First-principles data

GaAl₃PAs₂Sb [P1, No. 1]
functional: SCAN
remark: doubtful: it includes the strain energy of another functional's geometry
Ga₄PAs₂Sb–Al₄PAs₂Sb mixing energy (I4̄ endmembers as reference): 2.762 meV per atom